Simulation summary

crystal	system	theory	remark	result
a free-standing (-111) film of 10 cation layers cut from monoclinic (P21/c) ZrO2	bare	r²SCAN+rVV10	not checked against measurements	surface energy σ (mean of both faces) 1.36 J m-2; excess energy over the monoclinic bulk crystal (space group P21/c) 188.4 meV per cation; vacuum-level difference ΔE_vac between the two sides (absolute value) 0.00 eV
free-standing HfO₂ slab (parent phase: monoclinic P21/c, orientation: (011), cation layers: 8)	uncapped, biaxial strain: -1.5%	PBEsol on r²SCAN+rVV10 geometries	not checked against measurements	surface energy σ (mean of both faces, relative to the equally strained crystal) 1.67 J m-2; relative energy (unstrained monoclinic P21/c bulk taken as zero) 488.5 meV per cation; ΔE_bulk of the parent crystal at the same strain vs. the strain-free m-phase (P21/c) 18.3 meV per cation; vacuum-level difference ΔE_vac between the two sides (absolute value) 0.00 eV
a free-standing (001) film of 6 cation layers cut from monoclinic (P21/c) Hf0.5Zr0.5O2	Hf and Zr in alternate planes, with 1 HCl taken up on each face per 27 Å² cell	r²SCAN+rVV10	not checked against measurements	surface energy σ (mean of both faces, relative to the crystal and free HCl at 0 K) 0.59 J m-2; excess energy over the bulk monoclinic (P21/c) polymorph and free HCl molecules at 0 K 165.0 meV per cation; ΔE_bulk of the parent phase relative to the m-phase (P21/c) 0.4 meV per cation; binding energy per adsorbed HCl relative to the pristine film (negative for favorable binding) -2.208 eV